Computed values

Calculations on Na₄LiI₅ in No. 166 ((11-20) biaxial strain, ε = +2%) with HSE06 yield a cell parameter a of 4.561 Å, a c lattice constant of 56.77 Å, a mass density of 3.637 g/cm³, an average distance from each atom to its closest neighbor of 3.186 Å, a shortest Na–neighbor distance in the first coordination shell of 3.237 Å and a maximum distance from Na to its first-shell neighbors of 3.282 Å.